First-principles data

OH* + * → H* + O* on Si-terminated tetragonal MoSi₂(112), with * a surface site was studied in optB88-vdW//rev-vdW-DF2 (remark: the same calculation in rev-vdW-DF2 missed its lab check; the surface itself rearranges), where its Ea from the adsorbed reactant equals 1.50 eV.
the transition state in the aqueous cleavage of the Ga-N bond of Ga(OH)2(H2O)-NHGa(OH)2(H2O) (a cluster model of GaN) by water (helped by NH3) (3 further explicit waters, etchant at 1 mol/L, hydrolysis; at this point: Ga-N breaks) was studied in ωB97M-V/SMD//B3LYP-D4, where its Ga–N(leaving group) Wiberg bond index equals 0.14, its IAO atomic charge at the Ga centre equals 1.30 e and its q_IAO(leaving N) equals -0.98 e.
Within rev-vdW-DF2, solid GeF4 (molecular crystal, space group I-43m, 1 formula unit per primitive cell) (remark: this method missed its lab check on differences between like compounds; probably too high, as the crystal has no thermal expansion or disorder) is found to have an entropy change on sublimation at 298 K and 1 bar of 147 J/(mol K).
the second transition state for Mo–O bond cleavage in MoO₂(OH)-OMoO₂OH (MoO₃ cluster model) by HF in aqueous solution (3 further explicit waters, etchant at 1 mol/L, a path on which the metal first binds the new group; at this point: Mo-O breaks) was studied in ωB97M-V/SMD//B3LYP-D4, where its Mo–O(leaving group) Wiberg bond index equals 0.05, its IAO atomic charge at the Mo centre equals 1.95 e and its q_IAO(leaving O) equals -0.69 e.
Within r2SCAN, an In atom (neighbours O at 2.14, 2.17, 2.18, 2.24, 2.27 and 2.37 Å; nearest metal Ga at 2.99 Å; 3.95 Å from the defect) at an O vacancy (charge +1; the missing O was bonded to 2 In and 1 Ga; nearest metals In at 2.1 Å, In at 2.3 Å, Ga at 3.3 Å, In at 3.4 Å and In at 3.6 Å) in a-InGaO (In:Ga = 1:1) (remark: a learned potential made the glass; it may ionize in a larger cell; this form is never the stable one in HSE06) is found to have a s-orbital spin population in the atom's PAW sphere of 0.004 electrons, a p-orbital spin population in the atom's PAW sphere of 0.000 electrons and a net spin of d character in the atom's projector augmented-wave sphere of 0.000 electrons.
An N atom (bonded to 2 H and N, and to Ru of the surface) of intact adsorbed N2H4 on (2×2)-O/Ru(0001) (0.25 ML, hcp hollow) (coverage 0.99 per nm²) was studied in r2SCAN ΔSCF on r2SCAN+rVV10 geometries, where its N 1s binding energy (referenced to the Fermi level, calibrated to one measured line) equals 400.41 eV.
Within r2SCAN, the 24 In atoms in amorphous InGaZnO₄ (a-InGaZnO₄) (defect-free, quenched sample 4) (remark: such values missed their lab check, which had only other elements; a learned potential made the glass) is found to have a site-averaged absolute value of C_Q for ¹¹⁵In (all In sites) of 186 MHz, an average absolute nuclear quadrupole coupling constant (C_Q) of ¹¹⁵In for the 12 sites with 5-fold oxygen coordination of 212 MHz and an average absolute nuclear quadrupole coupling constant (C_Q) of ¹¹⁵In for the 10 sites with 6-fold oxygen coordination of 156 MHz.
Within RPBE, an N dangling bond (backed by two Si) near the interface of Si₂N₂O on Si(001) (4.6 Å into the amorphous Si2N2O from interface 1, total charge 0, reaction: N• + H2 → N-H + H) (remark: one path at one site in one model; not checked against measurements) is found to have a barrier height for the reverse reaction of 0.30 eV.
Within r2SCAN, a Ga atom (bonded to 4 O and 1 H; to 5 O without the defect; 1.82 Å from the defect) at an O vacancy holding one H (charge +1; as H on metal; the missing O was bonded to 4 Ga; nearest metals Ga at 1.8 Å, Ga at 2.0 Å, Ga at 2.2 Å, Ga at 2.2 Å and Ga at 3.3 Å) in amorphous In-Ga oxide (In:Ga = 1:2) (remark: such values missed their lab check; a learned potential made the glass) is found to have a ⁷¹Ga quadrupole coupling constant (C_Q) of -14.9 MHz and an electric-field-gradient (EFG) asymmetry η of 0.76.
gaseous TiCpH2⁻ (triplet, anion of: (cyclopentadienyl)dihydridotitanium) was studied in ωB97X-D3(BJ), where its ZPE correction equals 2.505 eV.
diffusion of the Si vacancy along the coincidence interface of tetragonal MoSi2(110) with N-terminated TiN(111) (matched at 4:9 surface cells, rotated by 0.1°, TiN strained by 0.9% and 0.6%) was studied in r2SCAN (remark: this method missed its lab check; an idealized interface), where its segregation energy of the defect from the MoSi₂ lattice interior (negative = trapped at the boundary) equals -1.70 eV.
Within HSE06 + Boltzmann transport with a constant mean free path, HgPbSr (P6₃mc) (r2SCAN structure) (remark: the same calculation in r2SCAN missed its lab check) is found to have an ordinary Hall coefficient for B ∥ a and ωcτ ≪ 1 at 295 K (RH < 0 for electrons) of -90.7 ×10⁻¹⁰ m³/C, an initial slope dρ_H/dB of the ordinary Hall resistivity at 295 K for B ∥ c (negative if electron-like) of -72.3 ×10⁻¹⁰ m³/C and a low-field ordinary Hall constant at 295 K, averaged over field directions (positive if hole-like) of -84.6 ×10⁻¹⁰ m³/C.
polar orthorhombic HfO₂ with Ti substituting for 6.25% of the cations (clamped to the polar phase's (111) plane at +3% biaxial strain, in its own lowest orientation, one quasi-random Hf30Ti2O64 cell) was studied in r2SCAN+rVV10 (remark: not checked against measurements), where its ΔE relative to the polar Pca2_1 film equals 0.0 meV per formula unit.
the transition state of the gas-phase reaction HfCp2Cl2 + SiH3NHSiH3 → Hf(N(SiH3)2)Cp2Cl + HCl (singlet path; second reactant: a molecular model of an imide bridge; surface modeled: silicon nitride) was studied in ωB97X-D3(BJ), where its imaginary-mode wavenumber (magnitude) equals 588 cm-1 and its sum of Hirshfeld charges on the atoms of the first reactant equals 0.09 e.
Within ωB97M-V//ωB97X-D3(BJ), the gas-phase dissociative electron attachment e⁻ + SiH2(NCMe) → SiH2⁻ + MeCN (NCMe: acetonitrile) (remark: not checked against measurements) is found to have a minimum energy thermochemically required for the reaction at 0 K of -0.13 eV.
Within ωB97M-V//r2SCAN+rVV10, the reaction C3H9Si* + H2O → C3H10OSi + H* at a full inhibitor layer of (diethylamino)trimethylsilane (bound by SiMe3(NEt2) + H* → SiC3H9* + C4H11N; 2.5 per nm²) on a-HfO₂ slab with 6.7 surface OH per nm² (1.19 nm² cell) (remark: r2SCAN+rVV10 missed its lab check on layers' densities and losses; one patch of a glass that a learned potential made) is found to have a ΔE‡ (from the adsorbed state) of 1.97 eV, an ETS relative to the separated reactants of 1.22 eV, a reaction energy from the separated reactants to the adsorbed products of -0.34 eV, a reaction energy including product desorption, relative to the separated reactants of 0.52 eV and an E_des of the gaseous product of 0.86 eV.